Simulation summary

Task: estimate the BSE on r²SCAN result for Al2(C8H22N2)(PO4)2F2 in P-1 (element: O, site: O4).
Answer: E_CBM − E_peak for the first O K-edge XANES peak (BSE) -0.2 eV and linear dichroism in O K-edge XAS 2.34 Mb

Task: estimate the BSE on r²SCAN result for CePa2O7 in R-3m (element: O, site: O3).
Answer: E_CBM − E_peak for the first O K-edge XANES peak (BSE) -1.3 eV and linear dichroism in O K-edge XAS 1.24 Mb

Task: estimate the BSE on r²SCAN result for CsCrO3F in Cc (element: O, site: O2).
Answer: E_CBM − E_peak for the first O K-edge XANES peak (BSE) 4.9 eV and linear dichroism in O K-edge XAS 3.91 Mb

Task: estimate the BSE on r²SCAN result for LiGaW2O8 in P2/c (element: O, site: O3).
Answer: E_CBM − E_peak for the first O K-edge XANES peak (BSE) 1.0 eV and linear dichroism in O K-edge XAS 1.92 Mb

Task: estimate the BSE on r²SCAN result for Pr2TiO5 in Pnma (element: O, site: O2).
Answer: E_CBM − E_peak for the first O K-edge XANES peak (BSE) 1.1 eV and linear dichroism in O K-edge XAS 1.92 Mb

Task: estimate the BSE on r²SCAN result for Ta3O7F in Cmmm (element: O, site: O2).
Answer: E_CBM − E_peak for the first O K-edge XANES peak (BSE) 0.0 eV and linear dichroism in O K-edge XAS 4.08 Mb

Task: estimate the BSE on r²SCAN result for Ho4Zr3O12 in P-1 (element: O, site: O2).
Answer: E_CBM − E_peak for the first O K-edge XANES peak (BSE) 1.1 eV and linear dichroism in O K-edge XAS 2.39 Mb

Q: What does BSE on r²SCAN give for M'-TmTaO4 (element: O, site: O2)?
A: The E_CBM − E_peak for the first O K-edge XANES peak (BSE) is 1.3 eV and the linear dichroism in O K-edge XAS is 1.32 Mb.